Computed values

r2SCAN with HSE06 band edges predicts that interstitial H in YBiO3 (R3c) (in the growth that favours it most) (remark: further charges may be stable) has an E_f(q = +1, E_F = E_VBM) of -1.53 eV and an E_f(q = -1, E_F = E_VBM) of 4.37 eV.